First-principles data

| formula | system | method | remark | result |
|---|---|---|---|---|
| the aqueous cleavage of the Ge-H bond of GeH(SiH3)2-H (a cluster model of SiGe) by water (helped by H3PO4) | 3 further explicit waters, etchant at 1 mol/L, direct path with no adduct | PBE0-D3(BJ)/SMD//B3LYP-D4 | this method missed its lab check; ωB97M-V's barriers for Ge and SiGe are far above those from measured etch rates | ΔG‡ at 25 °C (maximum rise in G from the reactants or any prior minimum) 146.4 kJ mol⁻¹; log₁₀(k_TST/s⁻¹) per bond (25 °C, [etchant] = 1 M) -12.9 |
| Si–N bond cleavage in Si(NH₂)₂(OH)-NH₂ (a silicon nitride cluster model) by OH⁻ with N(CH₃)₄⁺ in aqueous solution | microsolvated by 3 additional H2O, c(preassociated etchant) = 1 mol/L, associative path | LC-ωPBE-D3(BJ)/SMD//B3LYP-D4 | this method missed its lab check; ωB97M-V's Si-N barriers are far below those from measured etch rates | ΔG‡ at 25 °C (maximum rise in G from the reactants or any prior minimum) 69.3 kJ mol⁻¹; decadic logarithm of the Eyring–Polanyi rate per bond in s⁻¹ at 25 °C with the pre-formed etchant complex at 1 mol dm⁻³ 0.6 |